Calculated properties

crystal, symmetry, case, theory, remark, result, experiment
Cu3Au-type Ni3In, -, -, r²SCAN, -, density of states within about 0.4 eV of the Fermi level 0.742 states/eV per atom; largest spin moment on one atom 0.339 μB, -
scandium vanadium boride (ScVB4), -, "(11-20) surface slab, ca. 8 Å thick, outermost scandium exchanged for yttrium", PBEsol, -, mean distance to the nearest neighbour 1.945 Å; height between the outermost atoms 6.804 Å; distance from a replaced site to the nearest atom of the rest of the film 2.706 Å, -
MgTiTa intermetallic, P4/nmm, "substitutional W impurity at the Ta site (WTa), 1 out of 8", r²SCAN, -, lattice constant a 3.273 Å; lattice constant c 10.70 Å; mean distance from the doped site to its 14 nearest neighbours 2.985 Å; change in volume per atom -0.606 %, -
Ta6Cu3Pd intermetallic, Amm2, -, r²SCAN, -, volume 15.9 Å³ per atom, -
Na4In4As3P, P1, -, LDA, doubtful: it includes the strain energy of another functional's geometry, energy of formation -0.33 eV per atom, -
Co2Ni3Cu2 intermetallic, I4mm, -, r²SCAN, -, density of states within about 0.2 eV of the Fermi level 0.708 states/eV per atom; spin polarisation near the Fermi level -60.68 %; largest spin moment on one atom 1.982 μB, -
Hf2Ni2Zn3 intermetallic, C2/m, "(100)-oriented surface, 4.1 Å thin film", optPBE-vdW, doubtful: it includes the strain energy of another functional's geometry, surface energy 1.87 J/m², -
zirconium aluminum indium nitride (Zr6Al2InN3), Cmcm, -, PET-OMat-S (machine-learned potential), -, energy of formation -1.12 eV per atom, -
W8Mo intermetallic, I4/mmm, -, PBEsol, -, density of states within about 0.2 eV of the Fermi level 0.474 states/eV per atom; shear modulus (Hill average) 152.0 GPa; Young's modulus (Hill average) 393.4 GPa; elastic constant C11 545.2 GPa; elastic constant C12 205.0 GPa; elastic constant C13 208.3 GPa, -
Cd3Hg3S4Se2, P3m1, "substitutional I impurity at the Se site (ISe) (next to 4 Cd), 1 out of 6", PET-OMat-S (machine-learned potential), -, substitution energy 0.22 eV, -
ZnO, R3m, "(11-20) surface, 8.1 Å film", PBEsol, -, ionization potential 6.05 eV, ZnO (P63mc): ionisation energy = 7.82 eV (photoemission threshold)
LaTiNbO6, C2, "S substituting for O (site 2 of 6), 1 in 24", SevenNet-0 (machine-learned potential), "doubtful: the cells may differ in a second way, such as a distortion that only some of them made, so their differences needn't come from the stated change", substitution energy 3.06 eV, -
YGe2TaO8, I-4m2, "neutral vacancy on the Ge sublattice (VGe) (site 2 of 2), relative to the pure elements, supercell of 36 atoms", SCAN, doubtful: it includes the strain energy of another functional's geometry, defect formation energy 10.06 eV, -
CaLaZnIn intermetallic, F-43m, "(110)-oriented surface, 5.3 Å thin film", r²SCAN, -, theoretical band gap 0.00 eV, -
TiW6, R-3, -, EAM (force field), -, shear modulus (Hill average) 135.0 GPa; Young's modulus (Hill average) 345.4 GPa; elastic constant C11 446.7 GPa; elastic constant C12 169.6 GPa; elastic constant C13 163.6 GPa; elastic constant C33 462.7 GPa, -
La2NiGeO6, C2/m, "Al substituting for Ge, 1 in 4", HSE06, not the ground state; doubtful: it includes the strain energy of another functional's geometry, substitution energy -1.39 eV, -